## bare, unpassivated (10-10) GaN, surface N atom (bonded to 3 Ga, and to Si of the adsorbate; level with the adsorbate-free surface's top heavy atom; one of 2 alike) beside reacted Si2H6 (split into H4Si2 (on N) and 2 × H (on Ga)), surface concentration Γ = 1.01 nm⁻²
PBEsol ΔSCF on r²SCAN+rVV10 geometries results
remark: its lab check passed, but had no case like this; other products may be lower
core-level N 1s binding energy (from the vacuum level of the adsorbate-free surface, calibrated to one measured line): 402.67 eV
core-level N 1s binding-energy shift (relative to the substrate's own line): 0.59 eV